First-principles data

reaction Ru(dmbd)(CO)3* → Ru(dmbd)(CO)2* + CO* on Ru(0001), dmbd: 2,3-dimethylbutadiene by rev-vdW-DF2 (remark: this method missed its lab check) → energy of the transition state relative to the gas-phase reactant -3.56 eV